Simulation summary

When Cu2BeSnTe4 (I-4) is calculated with Boltzmann equation in r²SCAN+rVV10, the r2SCAN BTE coherent share of κ_lat at 300 K is 1.00 %, the κ_L,max/κ_L,min (r2SCAN+vdW, 300 K) is 1.2, the κ_lat along the lowest-conductivity axis (T = 300 K, r2SCAN+rVV10) is 8.34 W m-1 K-1, the mean relative phonon linewidth at 300 K (dispersion-corrected r2SCAN) is 1.0 % and the directionally averaged lattice thermal conductivity κ_L at 300 K from the r2SCAN phonon BTE is 9.31 W m-1 K-1. When BaSe2 (C2/c) is calculated with full matrix elements in PBEsol, on HSE06's bands, the hole mobility calculated with full matrix elements is 4 cm²/(V s).